First-principles data

According to r2SCAN meta-GGA, an O atom (bonded to 1 In and 2 Ga; 3.68 Å from the defect) at an O vacancy (charge 0; the missing O was bonded to 3 In and 1 Ga; nearest metals Ga at 1.6 Å, In at 2.1 Å, In at 2.3 Å, In at 2.6 Å and In at 3.2 Å) in amorphous In-Ga oxide (In:Ga = 1:1) (remark: not checked against measurements; a learned potential made the glass; with the core hole its sign may differ) has an O 1s binding energy shift in the initial-state approximation, relative to the O mean in the pristine film of -0.09 eV and an initial-state oxygen 1s core-electron binding energy minus that of the same atom without the defect of -0.03 eV.
According to RPBE, a single Ir adatom at a B step (with a triangular microfacet) of fcc Co(111) (remark: the same calculation in r2SCAN+rVV10 missed its lab check on barriers; the adatom is metastable, as it's lower once it enters or rearranges the surface) has an upper-terrace diffusion barrier (hopping) of 0.134 eV, an E<sub>d</sub> for hopping along the lower side of the step edge of 0.397 eV, an energy barrier for an adatom at the upper step edge to hop down to the lower terrace of 0.996 eV, an additional step-edge barrier for hopping down, taken as descent saddle energy minus terrace saddle energy of 0.812 eV, a push-out barrier for step descent, from the upper edge of 0.070 eV and an Ehrlich-Schwoebel (ES) barrier, exchange mechanism, as descent saddle minus terrace saddle of -0.113 eV.
At the PBEsol on HSE06 geometries level, an aluminum-on-silicon substitution complexed with a silicon-on-hafnium antisite defect (AlSi–SiHf) in zircon-type hafnium(IV) silicate (charge 0, spin 1/2, about C1 symmetry, nucleus: Al with 4 O at 1.73 to 1.87 Å, part of the defect, 1.87 Å from the atom with the most spin) (remark: a lower, rearranged state exists; the sign means little, as η is near 1) shows a ²⁷Al quadrupolar coupling constant of 7.33 MHz.
At the r2SCAN+rVV10 level, the band of the O-H stretch of weakly hydrogen-bonded OH bonded to Hf and Si (mixed with the O-H stretch of hydrogen-bonded OH bonded to Si; one mode per cell) at the reacting site after the step O-HfCl3* + glycol → O-HfCl2(OCH2CH2OH)* + HCl (earlier: HfCl4 binds at O-H and loses Cl as HCl) on OH-terminated α-cristobalite SiO<sub>2</sub>(101) with 4.9 single Si-OH groups per nm² (1.6 nm² surface cell) (remark: the product may have lower forms) shows an average length of the stretching bonds of 0.971 Å, a longitudinal interatomic force constant (Cartesian IFC) of the bond of 45.7 eV/Å², a contribution of the assigned motion to the band of 77 % and a hydrogen-bonded H···O separation of 2.60 Å.